formula  case  method  remark  result
amorphous In-Ga oxide (In:Ga = 1:2)  Ga atom (bonded to 4 O at 1.81 to 1.90 Å) (the lower in coupling of 2 such), defect-free, quenched sample 1  r2SCAN with semicore states  such values missed their lab check; a learned potential made the glass; the sign means little, as η is near 1  C_Q(⁷¹Ga) 17.2 MHz
Cu₂O(100) with 5.6 bridging OH per 100 Å² (model for the native oxide on copper)  reaction C3H9OSi* + H2 → C3H10OSi + H* at a full inhibitor layer of (dimethylamino)trimethylsilane (bound by SiMe3(NMe2) + H* → SiC3H9* + C2H7N; 2.8 per nm²), 10 Pa gas pressure, 1.43 nm² cell  transition-state theory on HSE06-D3(BJ)//r2SCAN+rVV10  r2SCAN+rVV10 missed its lab check on layers' densities and losses; a higher saddle may lie on the way  base-10 logarithm of the reverse rate coefficient in s⁻¹ at 250 °C 10.8; log10 of the reaction probability per surface collision at 250 °C -11.2
a free-standing (100) film of 6 cation layers cut from monoclinic (P21/c) HfO2  with 1 × (O replaced by 2 F) on each face per 27 Å² cell  r2SCAN+rVV10  not checked against measurements  average cation–F bond length for surface F coordinated to 1 cation 1.90 Å; average atoms-in-molecules (AIM) charge per surface F atom bonded to 1 cation -0.68 e; mean cation–F bond length for 2-coordinate F at the surface 2.09 Å; average Bader charge of surface F_2c -0.73 e; mean cation–O bond length for 2-coordinate O at the surface 1.95 Å; average Bader charge of surface O_2c -1.19 e
gas-phase reaction MgCp(hmds) → MgCp + hmds  hmds: bis(trimethylsilyl)amido  CCSD(T)//PBE0-D3(BJ)  not checked against measurements  bond dissociation enthalpy (BDE) at 298 K 408.3 kJ/mol